Calculated properties

| formula | symmetry | system | theory | remark | result |
|---|---|---|---|---|---|
| gas-phase ligand exchange between ReF₆ and TiCl₄ to form ReClF₅ and TiCl₃F | - | - | PW6B95-D3(BJ)//ωB97X-D3(BJ) | not checked against measurements; strong spin-orbit coupling is left out | reaction enthalpy at 298 K -17.3 kJ/mol |
| Q³ α-cristobalite SiO₂(101) surface (4.9 SiOH nm⁻²) | - | band of the antisymmetric deformation of CH3 bonded to Si (4 modes per cell) at the reacting site after the step O-H* + SiMe3(OMe) → O-SiMe2(OMe)* + CH4, A_cell = 1.6 nm² | rev-vdW-DF2 | not checked against measurements; the product may have lower forms | infrared intensity (per cell, field normal to the surface) 6.3 km/mol |
| amorphous In-Zn mixed oxide with a molar In-to-Zn ratio of 5:1 | - | In atom (bonded to 6 O; 3.89 Å from the defect) at interstitial H (charge -1; as H on metal; nearest metals In at 1.9 Å, In at 2.0 Å, Zn at 2.7 Å, In at 3.2 Å and In at 3.4 Å) | LAK on r²SCAN geometries | such values missed their lab check, which had only other elements; a learned potential made the glass; usually not the lowest form at this charge | quadrupole coupling C_Q of ¹¹⁵In 201 MHz |
| GaInSeTe₂ monolayer (α-In₂Se₃ type, Te-Ga-Se-In-Te bottom to top) | - | a polar AbBaC stacking with its lattice relaxed independently, compared with the polar form whose tetrahedral metal is at the bottom | PBEsol | not checked against measurements; the gap closes away from the polar form, so it's sensitive to the k-mesh | energy relative to the polar form 21.96 meV per 5-atom cell |
| monoclinic Ga₂O₃ | - | Mn-for-Ga substitution (Mn_Ga), charge -1, spin 5/2, on the Ga site with 6 O at a mean 2.00 Å, about Cs symmetry, nucleus: O with 3 Ga at 1.84 to 2.03 Å and 1 Mn at 2.25 Å, 2.25 Å from the atom with the most spin, mean of 3 alike | HSE06 | - | net p spin on the atom (in its PAW sphere) 0.018 electrons |
| zincblende BP | - | Y-for-B substitution (Y_B), q = +2, Y relaxed off-site, no electron–phonon scattering, defect density 1e20 cm⁻³ | r²SCAN + T-matrix and Boltzmann transport | this method missed its lab check on dopants that give free carriers; rough, as its electronic state depends on the k-points; rough, as an atom is too loosely held to be harmonic; sensitive to a small gap between the defect's levels; its structure depends on the supercell's size | lattice thermal conductivity at 300 K (with only the defect's mass change) 154 W/(m K); lattice thermal conductivity at 300 K (with only the defect's force-constant change) 111 W/(m K) |
| gas-phase ligand exchange between NiCl₂ and Ga(CH₃)₃ to form Ni(CH₃)Cl and Ga(CH₃)₂Cl | - | - | ωB97X-D3(BJ) | - | reaction entropy at 298 K and 1 bar 25.2 J/(mol K); zero-point contribution to the reaction enthalpy -0.7 kJ/mol |
| monolayer ZrS2 on a polar monolayer of CuBiP2S6 | - | √3×√3 on 1×1 cells, rotated by 30°, the polar layer strained to fit, the polar layer's dipole away from ZrS2, which lies on its side without the Cu | rev-vdW-DF2 | not checked against measurements | valence band maximum relative to the vacuum above -6.474 eV; conduction band minimum relative to the vacuum above -5.491 eV |
| amorphous SiO₂ on (001) β-Ga₂O₃ | - | mean line of the regular O atoms inside the amorphous SiO2 in a stack | PBEsol ΔSCF on HSE06 geometries | one small model of the interface; includes this model's interface dipole | core-level O 1s binding energy (from the valence band maximum of β-Ga2O3, calibrated to one measured line) 529.94 eV |
| wurtzite GaN | P63mc | Mn on Ga's site next to P on N's site, in its lowest form at each charge | HSE06 | not checked against measurements | lowest principal value of the elastic dipole (positive if it expands the crystal) (charge +2, Fermi level at the valence band top) 11.4 eV; middle principal value of the elastic dipole (positive if it expands the crystal) (charge +2, Fermi level at the valence band top) 18.1 eV; highest principal value of the elastic dipole (positive if it expands the crystal) (charge +2, Fermi level at the valence band top) 18.1 eV |
| second transition state in the aqueous oxidation of the Si-Si bond of SiH(SiH3)(OH)-SiH3 (a cluster model of silicon) by H2O2 with NH3 | - | 3 further explicit waters, etchant at 1 mol/L, its parts already together, multistep oxidation; at this point: Si-O forms, Si-Si breaks, O-O breaks and H transfer | ωB97M-V/SMD//B3LYP-D4 | - | Si-Si Wiberg bond order (bond to the leaving group) 0.71; intrinsic atomic orbital charge on the central Si 0.90 e; intrinsic atomic orbital charge on the leaving Si 0.26 e |
| fluorinated rutile SnO2(110), with 4.7 terminal F and 4.7 bridging F per nm² | - | surface F atom (bonded to Sn, and to Mo of the adsorbate; level with the adsorbate-free surface's top heavy atom) beside reacted MoO2Cl2 (turned into Cl2FMoO2 (with F from the slab, on F and Sn)), coverage 0.78 per nm² | HSE06 ΔSCF on r²SCAN+rVV10 geometries | its lab check passed, but had no case like this; other products may be lower | core-level F 1s binding energy (from the vacuum level of the adsorbate-free surface, calibrated to one measured line) 691.57 eV |
| interstitial hydrogen in amorphous indium gallium magnesium oxide (In:Ga:Mg = 1:1:1) | - | independent structural model 5 with 154 atoms | HSE06 + transition-state theory with r²SCAN prefactors | a learned potential made the glass; the activation energy is too high, to judge by measurements on In-Ga-Zn oxides | log10 of the defect's diffusivity in cm²/s (charge +1, at 100 °C) -26.1; log10 of the defect's diffusivity in cm²/s (charge +1, at 200 °C) -20.5; log10 of the defect's diffusivity in cm²/s (charge +1, at 300 °C) -16.9; log10 of the defect's diffusivity in cm²/s (charge +1, at 400 °C) -14.3 |
| MoSi₂ | I4/mmm, No. 139 | Cd solute, chemical-potential range limited by precipitation of the pure elements or by vacancies forming spontaneously, without other compounds as competing phases | optB86b-vdW on r²SCAN geometries | the same calculation in r2SCAN missed its lab check; may not be converged with the cell's size; this route is in doubt | equilibrium activation energy of diffusion by Si vacancies, from its most stable site (Mo-rich) 2.37 eV; equilibrium activation energy of diffusion by Si vacancies, from its most stable site (Si-rich) 3.06 eV |
| 6-atom Ru cluster on TiN(111) capped by 1 ML NH occupying the N sites of the following layer | - | lowest-energy geometry found, no chemical reaction with the support | r²SCAN+rVV10 | this method missed its lab check; the intact adatom is only metastable; rests on an intact structure that is metastable against reacting with the surface; an idealized termination | binding energy per atom against isolated adatoms (positive if bound) 0.95 eV; energy to detach one atom as an isolated adatom 1.77 eV |
| monoclinic HfO₂ | - | La–W complex (La_Hf–W_Hf), charge -1, spin 1, about C1 symmetry, nucleus: Hf with 7 O at 2.04 to 2.24 Å, 3.49 Å from the atom with the most spin | HSE06 | - | net spin on the atom (in its Voronoi cell) 0.003 electrons; net d spin on the atom (in its PAW sphere) 0.003 electrons |
| a-ZrF₄ | - | reaction Zr* + 4 F* + 3 HBr(g) → Zr vacancy + ZrFBr3(g) + 3 HF(g) at a top Zr atom (originally bonded to 6 F), A = 1.39 nm² per surface cell | RPBE//r²SCAN+rVV10 | r2SCAN+rVV10 missed its lab check on which materials etch; one site of one small amorphous model | overall reaction energy per atom removed 2.04 eV |
| Al_Si + H near the 4H-SiC/SiO₂ interface (polar faces) | - | depth 0.6 Å in the 4H-SiC, SiO₂ on Si-face (0001), interface 1 | HISS | one site in one model; its depth differs with its charge; not checked against measurements | passivation reaction energy (negative if exothermic) exchanging atoms with H2 molecules (Fermi level at mid-gap of 4H-SiC) -0.33 eV |
| gas-phase reaction Ru(CO)4(PMe3) → Ru(CO)4 + PMe3 | - | - | a collision-limit estimate on PBE0-D3(BJ) | not checked against measurements | log10 of an upper bound on the high-pressure rate constant in s⁻¹ (200 °C) -2.0; log10 of an upper bound on the high-pressure rate constant in s⁻¹ (300 °C) 1.7 |
| HfO₂ in the orthorhombic Pbcn structure with 6.25% Nd on the cation sublattice and 1.56% charge-compensating vacancies on the O sublattice | - | coherent with the (111) plane of the polar phase at +2% biaxial strain, in its own most stable orientation, one SQS supercell (Hf₃₀Nd₂O₆₃) | HSE06 on r²SCAN+rVV10 geometries | not checked against measurements | energy relative to the polar Pca21 film 15.4 meV per formula unit |
| Cr adatom defect in free-standing monolayer phosphorene | - | - | r²SCAN+rVV10 | the same atoms are lower as another defect; not checked against measurements | binding energy of the free neutral atom to the sheet (positive if bound) 1.82 eV |
| SiClCH₃* dissociation into CH₃* + SiCl* on the silicon-terminated (210) surface of HfSi (b < c < a setting) | - | - | rev-vdW-DF2 | not checked against measurements | reaction energy (each species adsorbed separately) 0.76 eV |
| amorphous In-Ga mixed oxide with a molar In-to-Ga ratio of 1:5 | - | 13 O atoms (those within 4 Å of the defect) at an O vacancy holding one H (charge +1; as H on metal; the missing O was bonded to 1 In and 2 Ga; nearest metals Ga at 1.7 Å, Ga at 1.8 Å, In at 2.6 Å, Ga at 3.3 Å and In at 3.7 Å) | r2SCAN | not checked against measurements; a learned potential made the glass; without the cell's charged background, about 0.2 eV higher per unit of positive charge | mean initial-state O 1s binding-energy shift (relative to the same atoms without the defect) 0.14 eV |
| Ti₅Si₃ | P6₃/mcm, No. 193 | C on Si's site near Si on Ti's site, on one Ti 4d site | r2SCAN | not checked against measurements; probably only metastable against splitting into two defects | formation energy relative to that of interstitial C next to a vacancy of Ti, vacancy on the 4d Ti site -0.67 eV |
| Ti₂N | P4₂/mnm, No. 136 | one P atom captured by the Ti monovacancy, P environment: 5 Ti + 1 N, off-lattice host N | r2SCAN | - | vibrational energy ħω of P in the fixed host (lowest of three modes) 28 meV; vibrational energy ħω of P in the fixed host (middle of three modes) 43 meV; vibrational energy ħω of P in the fixed host (highest of three modes) 55 meV |
| Si₃N₄ on polar Al₀.₂₅Ga₀.₇₅N surfaces | - | Si atom (bonded to 2 N at 1.81 to 1.84 Å and 2 Si at 2.25 to 2.31 Å; 1.1 Å from the defect's centre; 3.7 Å into the amorphous Si3N4 from the interface at the N face (000-1) of Al0.25Ga0.75N) at an N vacancy (charge 0; spin moment 1 μB; 3.7 Å into the amorphous Si3N4 from the interface at the N face (000-1) of Al0.25Ga0.75N) in a stack | PBEsol ΔSCF on HSE06 geometries | atoms' shifts narrowly missed their lab check; one small model of the interface; the mean of any spin-split line; the carrier is trapped on other atoms nearby; the frozen core made Si's shifts 12% too large in test molecules | core-level Si 2p binding-energy shift (relative to the same atom without the defect) -1.35 eV |
| the gas-phase reaction Hf(SiMe3)(OMe)3 → Hf(OMe)3 + SiMe3 | - | - | PBE0-D3(BJ) | not checked against measurements | reaction entropy at 298 K and 1 bar 180 J/(mol K) |
| a free-standing (110) film of 6 cation layers cut from rutile (P42/mnm) GeO2 | - | 2×1 cell, bare, doped with 2 La for Ge and 1 O vacancy per 36 Å² cell, dopants in the outermost cation layer | r²SCAN+rVV10 | not checked against measurements | mean change on doping in the bond vectors of cation layer 1 (counted from the face near the dopants) 1.39 Å; mean change on doping in the bond vectors of cation layer 2 (counted from the face near the dopants) 0.10 Å; mean change on doping in the bond vectors of cation layer 3 (counted from the face near the dopants) 0.03 Å; mean change on doping in the bond vectors of cation layer 4 (counted from the face near the dopants) 0.01 Å; mean change on doping in the bond vectors of cation layer 5 (counted from the face near the dopants) 0.01 Å; mean change on doping in the bond vectors of cation layer 6 (counted from the face near the dopants) 0.00 Å |
| β-Si₃N₄ | - | Tc-for-Si substitution (Tc_Si), charge +1, spin 1, about Cs symmetry, nucleus: Tc with 4 N at 1.83 to 1.92 Å, part of the defect and with the most spin | r²SCAN on HSE06 geometries | - | net spin on the atom (in its Voronoi cell) 1.341 electrons |
| wurtzite AlN co-doped with Zn (16.7% of cation sites) and Si (16.7% of cation sites) | - | (0001) film, +1% biaxial strain, Al₃₂Zn₈Si₈N₄₈ SQS cell, homogeneous polarization switching via the h-BN-like structure | LDA | the same calculation in r2SCAN+rVV10 missed its lab check; real films switch at far lower fields | intrinsic coercive field from the path's steepest slope (forward) 36.5 MV/cm; intrinsic coercive field from the path's steepest slope (backward) 36.4 MV/cm |
| amorphous Ga-Zn mixed oxide with a molar Ga-to-Zn ratio of 1:5 | - | Zn atom (bonded to 4 O at 1.91 to 2.14 Å), pristine, quenched model 3 | HSE06 on r²SCAN geometries | such values missed their lab check; a learned potential made the glass | quadrupole coupling C_Q of ⁶⁷Zn 44.7 MHz |
| polar Pca2_1 Hf₀.₅Zr₀.₅O₂(001) slab between the (110) faces of two molybdenum electrodes shorted together | - | 8 cation planes thick, ordered alloy, bcc Mo strained to fit the film, abrupt single-domain model, polarization counted from cubic fluorite, with 1/2 O removed for each outermost cation at its top interface, at the top electrode | PBEsol with a finer k-mesh on r²SCAN+rVV10 geometries | the same calculation in r2SCAN+rVV10 missed its lab check; includes any change in the interface's bonding | change in the electron barrier on polarization switching (pointing away from the electrode minus toward it) 0.32 eV |